| formula | symmetry | case | method | remark | result |
|---|---|---|---|---|---|
| MoC | P-6m2 | Bi migration by the vacancy mechanism, on Mo's site, paired with a vacancy of Mo, rich limits set by the pure elements or spontaneous vacancies, ignoring other compounds | PBEsol on r²SCAN geometries | the same calculation in r2SCAN missed its lab check; diffusion in real samples may be far faster | activation energy of diffusion with equilibrium vacancies, Mo-rich 8.66 eV; activation energy of diffusion with equilibrium vacancies, C-rich 8.21 eV |
| niobium nitride (NbN) | P-6m2 | manganese diffusing by the vacancy mechanism, on N's site, paired with a vacancy of N, rich limits set by the pure elements or spontaneous vacancies, ignoring other compounds | PBEsol on r²SCAN geometries | the same calculation in r2SCAN missed its lab check; an upper bound; a lower path may be missing; diffusion in real samples may be far faster | activation energy of diffusion with equilibrium vacancies, Nb-rich 4.51 eV; activation energy of diffusion with equilibrium vacancies, N-rich 7.17 eV |
| titanium monosilicide (TiSi) | Pnma | iridium diffusing by the vacancy mechanism, on Ti's site, paired with a vacancy of Ti, axes b < c < a, rich limits set by the pure elements or spontaneous vacancies, ignoring other compounds | r2SCAN | this method missed its lab check; diffusion in real samples may be far faster | activation energy of diffusion with equilibrium vacancies, Ti-rich 6.15 eV; activation energy of diffusion with equilibrium vacancies, Si-rich 4.54 eV |
| trimolybdenum silicide (Mo3Si) | Pm-3n | tantalum diffusing by the vacancy mechanism, on Mo's site, paired with a vacancy of Mo, rich limits set by the pure elements or spontaneous vacancies, ignoring other compounds | r2SCAN | this method missed its lab check; an upper bound; diffusion in real samples may be far faster | activation energy of diffusion with equilibrium vacancies, Mo-rich 5.53 eV; activation energy of diffusion with equilibrium vacancies, Si-rich 5.09 eV |
| molybdenum phosphide (MoP) | P-6m2 | calcium diffusing by the vacancy mechanism, on Mo's site, paired with a vacancy of Mo, rich limits set by the pure elements or spontaneous vacancies, ignoring other compounds | PBEsol on r²SCAN geometries | the same calculation in r2SCAN missed its lab check; a structure wasn't relaxed in its final electronic state; diffusion in real samples may be far faster | activation energy of diffusion with equilibrium vacancies, Mo-rich 6.27 eV; activation energy of diffusion with equilibrium vacancies, P-rich 4.75 eV |
| cobalt disilicide (CoSi2) | Fm-3m | platinum diffusing by the vacancy mechanism, starting from Pt on Si's site and a vacancy of Si, whose lowest pair has Pt moved to Co's site, rich limits set by the pure elements or spontaneous vacancies, ignoring other compounds | r2SCAN | this method missed its lab check; a structure wasn't relaxed in its final electronic state; an upper bound; diffusion in real samples may be far faster | activation energy of diffusion with equilibrium vacancies, Co-rich 2.88 eV; activation energy of diffusion with equilibrium vacancies, Si-rich 3.50 eV |
| niobium disilicide (NbSi2) | P6222 | vanadium diffusing by the vacancy mechanism, on Nb's site, paired with a vacancy of Nb, rich limits set by the pure elements or spontaneous vacancies, ignoring other compounds | optB86b-vdW on r²SCAN geometries | the same calculation in r2SCAN missed its lab check; an upper bound; diffusion in real samples may be far faster | activation energy of diffusion with equilibrium vacancies, Nb-rich 8.35 eV; activation energy of diffusion with equilibrium vacancies, Si-rich 6.76 eV |